DFT results

r2SCAN gives the 13 O atoms (those within 4 Å of the defect) at an O vacancy (charge 0; the missing O was bonded to 3 In; nearest metals In at 1.6 Å, In at 2.2 Å, In at 2.6 Å, In at 2.8 Å and Ga at 3.0 Å) in a-In-Ga-O (cation ratio In:Ga = 3:1) (remark: not checked against measurements; a learned potential made the glass) a mean initial-state O 1s binding-energy shift (relative to the same atoms without the defect) of 0.04 eV.

r2SCAN predicts that the 102 O atoms in a-In-Zn-O (cation ratio In:Zn = 5:1) (defect-free quenched configuration #4) (remark: not checked against measurements; a learned potential made the glass) has a mean initial-state O 1s binding-energy shift (of the 8 bonded to 2 In and 1 Zn, relative to the mean of all) of -0.23 eV, a mean initial-state O 1s binding-energy shift (of the 9 bonded to 2 In and 2 Zn, relative to the mean of all) of -0.14 eV, a mean initial-state O 1s binding-energy shift (of the 18 bonded to 3 In, relative to the mean of all) of -0.20 eV, a mean initial-state O 1s binding-energy shift (of the 25 bonded to 3 In and 1 Zn, relative to the mean of all) of 0.06 eV and a mean initial-state O 1s binding-energy shift (of the 40 bonded to 4 In, relative to the mean of all) of 0.12 eV.